Simulation summary

## a free-standing (001) film of 6 cation layers cut from polar orthorhombic (Pca21) Hf0.5Zr0.5O2, polar axis c, Hf and Zr in alternate planes, with 1 × (O replaced by N on the positive face and H⁺ added on the negative face) per 26 Å² cell
r2SCAN+rVV10 results
remark: not checked against measurements
surface energy (mean of both faces, relative to the crystal and free NH3 and H2O at 0 K): 2.67 J/m²
energy above the monoclinic bulk (space group P21/c), with NH3 and H2O referenced to the free molecules at 0 K: 773.5 meV per cation
total energy of the corresponding bulk phase relative to the bulk m-phase (P21/c): 39.3 meV per cation

## the gas-phase reaction ZrMe4 + NH3 → ZrMe3(NH2) + CH4
transition-state theory on CCSD(T)//PBE0-D3(BJ) results
remark: not checked against measurements; the barrier from the reactants' complex may be much higher
log10 of the rate per molecule in s⁻¹ at a co-reactant partial pressure of 100 Pa and 200 °C: -0.5
log10 of the rate per molecule in s⁻¹ at a co-reactant partial pressure of 100 Pa and 300 °C: 0.2
log10 of the rate per molecule in s⁻¹ at a co-reactant partial pressure of 100 Pa and 400 °C: 0.7

## amorphous In-Ga-Zn oxide (In:Ga:Zn = 1:3:6), Zn atom (bonded to 4 O; 3.71 Å from the defect) at an O vacancy (charge 0; the missing O was bonded to 4 Zn; nearest metals Zn at 1.6 Å, Zn at 1.7 Å, Zn at 1.8 Å, Zn at 1.9 Å and Zn at 2.7 Å)
DFT-r2SCAN results
remark: such values missed their lab check; a learned potential made the glass
⁶⁷Zn NMR quadrupolar coupling parameter C_Q: 26.0 MHz
EFG asymmetry parameter η: 0.32

## Zn-site-doped ZnO (P63mc, [B]/([B]+[Zn]) = 2.78%, N_B = 1.2×10²¹ cm⁻³), periodic dopants in the neutral charge state, lattice vectors of the r2SCAN-relaxed undoped host, spin-orbit effects omitted
DFT-r2SCAN results
remark: the same calculation in HSE06 missed its lab check
calculated bandgap shift upon doping, measured between the host-like band edges: -0.049 eV

## HfO2 in Pca21, vacancy of Hf next to a vacancy of O, charge -1, spin 1/2, on the O site with 3 Hf at a mean 2.10 Å, about C1 symmetry, nucleus: Hf with 7 O at 2.08 to 2.23 Å, 2.08 Å from the atom with the most spin
r2SCAN on HSE06 geometries results
remark: this charge is never the stable one; the electron may be partly the host's own
N↑ − N↓ in the atom's Voronoi cell: -0.006 electrons

## bare Mo(110) versus α-cristobalite SiO2(101) with 4.9 NH2 per nm², initial uptake of MoCl5 after the inhibitor (dimethylamino)trimethylsilane (100 Pa; a full layer wherever it stays), p_precursor = 10 Pa
transition-state theory on rev-vdW-DF2//r2SCAN+rVV10 (no better than guessing on published processes) results
remark: this method missed its lab check on sticking probabilities; first steps on ideal surfaces, not a film's selectivity; the slab has a lower form; this approach missed its lab check on selectivity; uptake on Mo(110) may be too high
log10 of the uptake rate on Mo(110) over that on aminated cristobalite (250 °C): 0.0
log10 of the uptake rate on Mo(110) over that on aminated cristobalite (400 °C): 0.1
log10 of the uptake rate on Mo(110) over that on aminated cristobalite (550 °C): 0.7

## non-crystalline InGaZnO4, Zn atom (neighbours O at 1.92, 1.98 and 2.14 Å; H at 1.64 Å; nearest metal Zn at 2.72 Å; 1.64 Å from the defect) at an O vacancy holding one H (charge -1; as H on metal; the missing O was bonded to 2 In, 1 Ga and 1 Zn; nearest metals In at 1.6 Å, In at 2.0 Å, Zn at 2.2 Å, Ga at 3.3 Å and Ga at 3.4 Å)
LAK on r2SCAN geometries results
remark: such values missed their lab check; a learned potential made the glass; metals trap two of the electrons, and in HSE06 such forms are almost never as stable as charge +1; the sign means little, as η is near 1
⁶⁷Zn NMR quadrupolar coupling parameter C_Q: 23.2 MHz
EFG asymmetry parameter η: 0.93

## pristine (111) facet of Pt, ordered monolayer of the thiol C11H24S (R-SH → RS* + ½ H2, R = undecyl), 5 molecules per square nanometre, with 1 in the computational cell
r2SCAN+rVV10 on rev-vdW-DF2 geometries results
remark: not checked against measurements
average reaction energy per adsorbate (uncoated surface and gas as reference, negative = favourable): -2.43 eV
work function Φ of the uncoated substrate: 5.84 eV

## N on O's site in a stack of amorphous SiO2 between Ru(0001) electrodes with 1.1 more O per nm², interface #1, 1.2 Å from the electrode's outermost atomic layer, first shell of 1 Ru and 1 Si, 10.5×10¹³/cm²
LAK results
remark: one site in one model; the defect moves or rebonds away from this site; only its sign was checked against measurements
electron Schottky barrier shift (positive if the effective work function rises): -0.23 eV

## amorphous In-Ga-Zn-O (In:Ga:Zn = 3:2:1), O atom (bonded to 1 In and 2 Ga; 3.38 Å from the defect) at interstitial H (charge +1; as a hydroxyl; nearest metals In at 2.6 Å, Ga at 2.6 Å, In at 2.8 Å, In at 3.1 Å and In at 3.1 Å)
DFT-r2SCAN results
remark: not checked against measurements; a learned potential made the glass; includes a lasting rearrangement of the glass; without the cell's charged background, about 0.2 eV higher per unit of positive charge; with the core hole its sign may differ
initial-state O 1s core-level shift (CLS) from the mean O binding energy in the defect-free film: -0.12 eV
initial-state ΔBE(O 1s) vs. the same atom without the defect: -0.25 eV

## elementary step Ti(C6H6)2* + * → Ti(C6H6)* + C6H6* on Si-terminated TiSi2(111) in the C54 phase
RPBE//rev-vdW-DF2 results
remark: the saddle is mainly another motion than the bond's breaking; the reactant is unbound in this method, so this means little
activation barrier relative to the adsorbed reactant: 0.62 eV

## tetragonal (P42/nmc) ZrO2 with Y on 12.5% of the cation sites, Ge on 6.25% of the cation sites and compensating vacancies on 3.12% of the O sites, stress-free, one quasi-random Zr26Y4Ge2O62 cell
DFT-r2SCAN results
remark: not checked against measurements; the tetragonal cell is distorted, and is tetragonal only on average
shortest lattice parameter of the pseudocubic cell: 5.118 Å
intermediate pseudocubic lattice parameter: 5.144 Å
largest pseudocubic lattice parameter: 5.168 Å

## the reaction CH3CH2CH3* → CH3CH2CH2* + H* on Mo(111)
RPBE//rev-vdW-DF2 results
remark: the reactant is unbound in this method, so this means little
activation barrier relative to the adsorbed reactant: 0.80 eV

## gaseous ReO2(NH2)⁺, doublet, cation of: amidodioxorhenium
ωB97X-D3(BJ) results
distance from central Re to ligand O: 1.663 Å
d(Re–N): 1.866 Å
θ_N-Re-O: 117 °
O-Re-O bond angle: 116 °

## α-cristobalite SiO2(101) with OSi(CH3)3 and OH surface densities of 2.4 and 2.4 nm⁻², respectively, band of the antisymmetric C-H stretch of CH3 bonded to Si (24 modes per cell), cell area 1.6 nm²
r2SCAN+rVV10 results
remark: one of several forms of this termination
average length of the bonds undergoing the stretching vibration: 1.093 Å
Cartesian force constant of the bonded pair projected onto the bond axis: 30.2 eV/Å²

## low-k organosilicate glass (SiCOH) with a 1:1 CH3:Si ratio (Si22C22O33H66 supercell), one CH4 molecule, at the bottleneck of one simulation cell, centered 1.67 Å from the nearest atom of the unperturbed glass, shortest guest–host contact H···H 2.10 Å
r2SCAN+rVV10 results
remark: not checked against measurements; the glass is a bond-switching model
energy barrier for permeation from the gas phase to the highest saddle point on the most favourable path through the glass: 0.25 eV
migration barrier from the lowest-energy site to the highest saddle point on the most favorable path through the glass: 0.47 eV
ZPE correction to the permeation barrier: 0.06 eV

## gas-phase dissociative electron attachment e⁻ + CdMe2 → CdMe⁻ + CH3
PBE0-D3(BJ)//ωB97X-D3(BJ) results
remark: not checked against measurements
thermochemical threshold at 0 K: 1.71 eV

## rutile stannic oxide in P42/mnm, O monovacancy next to an In atom occupying a Sn lattice site, charge +1, atom: Sn with 5 O at 1.95 to 2.04 Å, 2.3 Å from the defect
r2SCAN ΔSCF results
remark: such values missed their lab check, which had only other elements
Sn 3d XPS chemical shift relative to the defect-free host: 0.83 eV
initial-state component of the tin 3d XPS chemical shift, referenced to the defect-free host: 0.88 eV
core-hole screening component of the tin 3d XPS chemical shift vs. the defect-free crystal: -0.05 eV

## an extra Mo atom in amorphous Ga2O3, mean over cells' lowest sites
PBEsol on r2SCAN geometries results
remark: not checked against measurements; a learned potential made the glass; charge or spin leaves the guest in some cells; this method may prefer other sites; an electronic state is unsure; a charge between them is left out, as it didn't stay on the guest
(3+/0) transition level above the valence band: 1.86 eV

## (0001)-oriented α-Al2O3 with a hydroxylated surface (15.3 bridging OH sites/nm²), band of the O-H stretch of OH bonded to two Al (the higher in wavenumber of 2 such; 3 modes per cell) at the reacting site before the step O-H* + SiMe2(NMe2)2 → O-SiMe2(NMe2)* + HNMe2, cell area 1.4 nm²
DFT-PBEsol results
average length of the bonds undergoing the stretching vibration: 0.968 Å

## (2×1) phase of H-covered Si(001), band of the Ge-H stretch of GeH2 bonded to two Si (4 modes per cell) at the reacting site before the step H* + H* → H2(g) (with one atom from each of two neighbouring top atoms that aren't dimerised (GeH-H and GeH-H); each site atom also has an outer H), cell area 2.4 nm²
rev-vdW-DF2 results
remark: not checked against measurements
out-of-plane IR intensity per cell: 36 km/mol

## Al(HO2)2(H2O)4+ + HO2- = Al(HO2)3(H2O)3 + H2O (aqueous), ligand, in any protonation state: peroxide
LC-ωPBE-D3(BJ)/SMD//B3LYP-D4 with no outer waters results
remark: the same calculation in ωB97M-V/SMD missed its lab check; the method's mean absolute error on like measurements is 8.8 log units
decadic logarithm of the complexation constant at 25 °C: 12.7

## the gas-phase reaction MoOCl3 + H2 → Mo(O)HCl2 + HCl
transition-state theory on ωB97M-V//PBE0-D3(BJ) results
remark: not checked against measurements
log10 of the rate per molecule in s⁻¹ at a co-reactant partial pressure of 100 Pa and 200 °C: -6.7
log10 of the rate per molecule in s⁻¹ at a co-reactant partial pressure of 100 Pa and 300 °C: -4.8
log10 of the rate per molecule in s⁻¹ at a co-reactant partial pressure of 100 Pa and 400 °C: -3.5

## freestanding (111)-oriented nonpolar Pbcn ZrO2 thin film with a thickness of 8 cation layers, hkl relative to a 5.0 Å × 5.6 Å × 5.2 Å cell, unpassivated
r2SCAN+rVV10 results
remark: not checked against measurements; the Pbcn crystal isn't quite a minimum; it may have no barrier to the lower form; only metastable
surface stress along the 7.22 Å cell edge (tensile positive): 2.10 N/m
surface stress perpendicular to the 7.22 Å cell edge (tensile positive): 1.60 N/m
magnitude of the surface shear stress along the 7.22 Å cell edge: 0.28 N/m